Computed values

RPBE ΔSCF on r2SCAN+rVV10 geometries predicts that a Cl atom (bonded to Mo, and to Al of the surface; one of 4 alike) of intact adsorbed MoCl5 on bare Al(111) surface (at a coverage of 0.91/nm²) (remark: its lab check passed, but had no case like this; may be in another magnetic state) has a Cl 2p3/2 binding energy (referenced to the Fermi level, calibrated to one measured line) of 198.06 eV. HSE06 ΔSCF on r2SCAN+rVV10 geometries gives a Cl atom (bonded to 2 Zn of the surface; Cl-surface Zn 2.25 to 2.47 Å) of the adsorbed product of the step TiCl3* → TiCl2* + Cl* (earlier: TiCl4 dissociates at its bond to Cl) on wurtzite (B4) ZnO with a bare (10-10) surface (at a coverage of 0.75/nm²) (remark: its lab check passed, but had no case like this; the product may have lower forms) a Cl 2p3/2 binding energy (referenced to the vacuum level of the adsorbate-free surface, calibrated to one measured line) of 204.56 eV.